Computed values

[PBEsol on r²SCAN geometries] interstitial K in amorphous Zr2Al2O7, charge +1, Fermi level at mid-gap, mean over cells' lowest sites (remark: not checked against measurements; a learned potential made the glass): E_sol (ref. bulk K) = -0.73 eV, solution energy relative to an isolated K atom = -1.66 eV
[optB86b-vdW on r²SCAN geometries] niobium [Im-3m], Cu_Nb (remark: not checked against measurements): dissolution energy of Cu, referenced to bulk Cu = 0.38 eV
[HSE06 on r²SCAN geometries] an extra Ru atom in porous organosilicate glass (SiCOH) with two methyl groups to three Si, charge +2, Fermi level at mid-gap, mean over cells' lowest sites (remark: not checked against measurements; the glass is a bond-switching model): solution energy relative to an isolated Ru atom = 0.65 eV
[HSE06 on r²SCAN geometries] interstitial Cu in amorphous Na2Si2O5, charge +1, Fermi level at mid-gap, mean over cells' lowest sites (remark: not checked against measurements; a learned potential made the glass): solution energy relative to an isolated Cu atom = -2.58 eV